B₆As₅Sb [Pm] ((100) biaxial strain, ε = -2%) was studied in HSE06, where its electron band mass equals 0.29 m₀.

Within r2SCAN, Sc₂AuAl₄Ge₂ [I4/mmm] is found to have a calculated density of 5.471 g/cm3, an average nearest-neighbor distance of 2.617 Å, an a of 4.114 Å, a unit-cell parameter c of 19.37 Å and a mean distance between the gold site and the 8 closest atoms of 2.550 Å.

Within LDA, C₄H₇BrINTe₂ [Cc] (9 GPa) is found to have an electron band mass of 1.32 m₀.

Within HSE06@PBE, a 2D sheet of HfSn₂S₆ (biaxial strain ε∥ = +4.8%) is found to have a computed band gap of 1.85 eV.

Mn₂Fe₂Al₇ [C2/m] was studied in BEEF-vdW (remark: doubtful), where its formation enthalpy equals -0.27 eV per atom.

Within r2SCAN, LiBaOH [P4/nmm] is found to have a formation enthalpy of -1.70 eV per atom.

Within HSE06, Mo₂SSe₂Te [P3m1] is found to have a computed band gap of 0.89 eV.

Within HSE06, Rh₄Ir₆NiRu [P1̄] is found to have a computed band gap of 0.00 eV.

Within rVV10, C₁₆H₈Se₃ [P2₁2₁2₁] is found to have a volume of 11.7 Å3/atom.

LaF₃ (lanthanum(III) fluoride) [P6₃/mmc] was studied in TASK, where its optical transition energy (median) equals 14.03 eV.

Al2TiN3 [Cmmm] (on the lattice of Sc2TiN3) was studied in PBEsol, where its D(E) averaged from about 0.4 eV below to about 0.4 eV above EF equals 0.266 states/eV per atom, its G_Hill equals 92.48 GPa, its Hill-averaged Young's modulus equals 219.2 GPa, its polycrystalline Poisson's ratio ν (Hill average) equals 0.185, its vL (polycrystal) equals 7.918 km/s and its polycrystalline transverse sound velocity equals 4.921 km/s.

Sr₁₀N₄SeS₃ [P1] ((010) biaxial strain, ε = -1%) was studied in HSE03, where its electron band mass equals 0.30 m₀.

TaSn [P6₃/mmc] was studied in PET-OMAD-S (machine-learned potential), where its min. optical phonon freq. at Γ (imag. as negative) equals 48.36 cm⁻¹.

SnHg₃S₄ [P4̄3m] was studied in PBEsol, where its min. optical phonon freq. at Γ (imag. as negative) equals 18.87 cm⁻¹ and its Δn (ne − no) equals 0.000.

BaYAg4 [F-43m] (on the lattice of BaYPt4) was studied in LDA (VWN), where its computed band gap equals 0.00 eV.

InN (indium mononitride) ([112̄0], [11̄00] shear strain component = +3%) was studied in vdW-DF3-opt1, where its strain energy per atom equals 2.260 meV per atom and its shearing stress equals 1.567 GPa.

Within LDA, In₂GaAlN₄ [Amm2] is found to have an absorption edge at α = 10 μm⁻¹ of 2.524 eV, an optical reflectance for 589 nm light of 21.39 %, a refractive index at a wavelength of 589 nm of 2.664, an extinction coefficient at 589 nm of 0.359, a refractive index at a wavelength of 193 nm of 2.342 and an extinction coefficient at 193 nm of 1.528.

Mg₂CuScSe₄ [I4̄] (6 GPa) was studied in r2SCAN (remark: doubtful), where its electron band mass equals 1.00 m₀.

Within PBEsol, Cd₂ZnS₂Se [P3m1] (3 GPa) (remark: without LO-TO splitting) is found to have a highest-frequency Γ mode without LO–TO splitting of 320 cm⁻¹.

Within r2SCAN+rVV10, ScBN2 [P-6m2] is found to have a computed band gap of 0.00 eV.

Within r2SCAN+rVV10, MoO₃ (molybdic anhydride) [Cmcm] (uniaxial [100] strain of +2%, laterally clamped) is found to have a strain energy per atom of 7.224 meV per atom and a σ (uniaxial, tension positive) of 9.926 GPa.

Within r2SCAN+D3(BJ)-ATM, C6H3I2NSe3 [P-1] (+3% uniaxial strain along [010], other dimensions held) is found to have a computed band gap of 0.44 eV.

Within PBEsol, Mn₂Ni₄PtPd [Pmmm] is found to have a net spin moment of 1.17 μB/atom.

BeCdHgSe₃ [P3m1] ((0001) biaxial strain, ε = +0.5%) was studied in WC, where its computed band gap equals 0.22 eV.